DFT results

According to MACE-MPA-0 (machine-learned potential), BeZn4SSe4 [No. 160] has a volume of 21.8 A^3/atom.